First-principles data

| Compound | Symmetry | Method | Remark | Result |
|---|---|---|---|---|
| CeAm2O4 | Pbam, orthorhombic | r2SCAN+U | - | number of electrons in occupied 5f states per Am atom 6.5; occupied Am 5f band center relative to the Fermi level -0.66 eV; number of electrons in occupied 2p states per O atom 4.7; occupied O 2p band center relative to the Fermi level -4.50 eV |
| Eu3NbO7 | P-1, triclinic | r²SCAN | - | net spin moment 1.6 μB per atom |
| NdHoGeCl2 | P3m1, trigonal | HSE06 | 4f levels left out | theoretical min. direct gap 0.85 eV |
| Zr4InGaC2 | P-6m2 | r²SCAN | - | bulk elastic modulus 132 GPa |
| MnRu3 | P6_3/mmc, hexagonal | r²SCAN | - | avg. Im ε_inter for λ from 800 to 2500 nm 54 |
| MnThBr | P-3m1, trigonal | r2SCAN+rVV10 | - | net spin moment 0.0 μB per atom |
| TiCr6P4 | P-6m2, hexagonal | r²SCAN | - | net spin moment 0.0 μB per atom |
| Ca2LaAu6 | P6/mmm, hexagonal | r²SCAN | - | bulk elastic modulus 71 GPa |
| C6H12N4OS | P-1, triclinic | r2SCAN+rVV10 | - | H–O nearest-neighbor distance 0.99 Å; H–N nearest-neighbor distance 1.01 Å; C–H nearest-neighbor distance 1.08 Å; C–N nearest-neighbor distance 1.29 Å; C–S nearest-neighbor distance 1.69 Å |
| Pt6Cu5Ge | Cmmm | r²SCAN | - | avg. Im ε_inter for λ from 800 to 2500 nm 29 |
| LiCu2F6 | P4_2/mnm, tetragonal | r²SCAN | - | net spin moment 0.0 μB per atom |
| Rb2W2O7 | P2_1/c, monoclinic | r²SCAN | - | number of electrons in occupied 4p states per Rb atom 6.0; mean energy of the filled rubidium 4p states measured from the valence band edge -8.77 eV; number of electrons in occupied 5d states per W atom 3.1; mean energy of the filled tungsten 5d states measured from the valence band edge -4.09 eV; number of electrons in occupied 2p states per O atom 4.9; mean energy of the filled oxygen 2p states measured from the valence band edge -2.35 eV |
| Pd2AuAl2 | P4/mbm | r²SCAN | - | Pd–Al nearest-neighbor distance 2.54 Å; Pd–Au nearest-neighbor distance 2.82 Å |
| CsHfS3 | C2/c | r2SCAN+rVV10 | - | mh* (⊥ ab plane) 4.2 m_0; hole effective mass along a 23 m_0; mh* along b 33 m_0 |
| Sr3Al4Si2 | C2/m, monoclinic | r²SCAN | metallic, and in good metals electrons carry most of the heat | Pugh's ratio B/G 1.26; longitudinal elastic wave velocity (vl) 5.90 km/s; transverse wave speed cT 3.66 km/s; vm 4.04 km/s; θD 405 K; minimum lattice contribution to the thermal conductivity 0.84 W/m·K |
| C14H21NO4 | P-1, triclinic | r2SCAN+rVV10 shifted to the HSE06 gap | - | refractive index n (λ → ∞) 1.74; electronic part of the relative permittivity (εel) 3.02; optical constant n at 589 nm 1.81; long-wavelength refractive-index anisotropy 0.389; Δn(589 nm) 0.517; Abbe value 12 |